NbVN2 (space group P-6m2, no. 187), Sn_Nb center (site 2 of 2), substituted fraction x = 1/12 by DFT (r2SCAN) -> N(E) within ~0.4 eV of EF 0.326 states/eV per atom
Ir3Pt (space group I4/mmm, no. 139) by MS0 -> N(E) within ~0.2 eV of EF 1.030 states/eV per atom, average Fermi velocity 4.904 10⁵ m/s
InGa3TeSe3 (space group Cm, no. 8) by r2SCAN+D4 -> average electron effective mass 0.15 mₑ
CaPtAs (space group P-6m2, no. 187) by DFT (r2SCAN) -> cell volume per atom 21.4 A^3/atom
YRh2Zn2 (101) (space group P4/mbm, no. 127), film thickness 11.2 Å by MACE-MPA-0 (machine-learned potential) (remark: doubtful: the cell, or its vacuum, may be too small for this result) -> γ_surf 0.89 J/m^2
BaB2SnO6 (space group R-3), Ga substituting for Sn, 1 in 4 by hybrid DFT (HSE06) -> calculated largest energy gap near the Fermi level 5.183 eV, calculated HOMO-LUMO energy gap ΔEHL 0.273 eV, total spin magnetic moment of the cell 1 Bohr magnetons, largest local spin magnetic moment μ_spin 0.101 Bohr magnetons
B2 RhAl (space group Pm-3m, no. 221), Ru_Al center, 12.5% Ru-doped by DFT-PBEsol -> lattice parameter along the a axis 2.986 Å, ⟨dNN⟩ (dopant site, 8-fold coordination) 2.619 Å, relative change in volume per atom 1.452 %
wurtzite CdTe by Stillinger-Weber (force field) -> G_Hill 19.94 GPa, modulus of elasticity (Hill average) 51.76 GPa, elastic modulus C11 70.58 GPa, elastic modulus C12 30.35 GPa, elastic modulus C13 26.96 GPa, elastic modulus C33 73.95 GPa; vs observed: CdTe (F-43m): shear modulus 14.2 GPa; CdTe (cubic, F-43m): Young's modulus 36.52 GPa
ScPdNi2 (space group P4/mmm, no. 123) by DFT (r2SCAN) -> N(E) within ~0.4 eV of EF 0.617 states/eV per atom, near-EF spin polarization -59.06 %, largest local spin magnetic moment μ_spin 0.374 Bohr magnetons
ReSeTe (space group F-43m, no. 216) by MACE-MPA-0 (machine-learned potential) -> longitudinal wave velocity of the polycrystalline aggregate 3.701 km/s, speed of sound (shear waves, polycrystal) 1.978 km/s, θD from the mean sound velocity 231.5 K
Pt2Cu (001) (space group Cmcm, no. 63), film thickness 9.7 Å by rMS-RPBEl (remark: doubtful: it includes the strain energy of another functional's geometry) -> γ_surf 2.04 J/m^2
Ti2Ir2CoCuAl2 (space group P-4m2, no. 115), Cu_Ir^0 center (site 2 of 2), 32-site supercell, all Δμ = 0 relative to the elemental phases by DFT-PBEsol -> formation energy E_f 1.46 eV
Mn8N, film, in (111) orientation,, approximately 8 Å thick, with Fe on the outermost Mn sites by hybrid DFT (HSE06) -> calculated bandgap energy 0.00 eV
TiV2Ir (space group F-43m, no. 216), Nb_V center (next to 4 Ti and 4 V), substituted fraction x = 1/16 by r2SCAN+rVV10 -> substitution energy E_sub 0.24 eV
TiVO4 (010) (space group Imm2, no. 44), film thickness 5.6 Å by CHGNet 0.3.0 (machine-learned potential) -> γ_surf 0.41 J/m^2
ScMn4P2 (001) (space group P4_2/mnm, no. 136), film thickness 9.1 Å by DFT (LDA) (remark: doubtful) -> WF 4.30 eV
In7P3As4 (space group R3), Te substituting for As (site 2 of 2), 1 in 8 by hybrid DFT (HSE06) (remark: doubtful: it includes the strain energy of another functional's geometry) -> substitution energy E_sub 0.87 eV
CuAlGe (110) (space group F-43m, no. 216), film thickness 8.1 Å by PET-MAD-S 1.6 (machine-learned potential) -> γ_surf 1.01 J/m^2
V12CuGe3 (space group Pmmm, no. 47), Cu_V^0 center (site 3 of 5), 32-atom supercell by DFT (LDA) -> N(E) within ~0.4 eV of EF 1.223 states/eV per atom
CaRhN (space group P4_2/mmc, no. 131), Ga_Rh center, substituted fraction x = 1/8 by mBEEF -> N(E) within ~0.4 eV of EF 0.412 states/eV per atom
Sr2AuZn4Ge3 (space group C222, no. 21), K_Sr center, substituted fraction x = 1/6 by DFT (r2SCAN) -> N(E) within ~0.4 eV of EF 0.296 states/eV per atom
HfCu2Al (space group P63/mmc), (10-10) surface, 3.6 Å film by hybrid DFT (HSE06) -> calculated bandgap energy 0.00 eV
Pt3Al (space group I4/mcm), Cu substituting for Al, 1 in 8 by DFT (LDA) -> N(E) within ~0.4 eV of EF 0.645 states/eV per atom
Ta2WMn (space group Fm-3m), (110) surface, 11.1 Å film by hybrid DFT (HSE06) (remark: doubtful: it includes the strain energy of another functional's geometry) -> γ_surf 2.10 J/m^2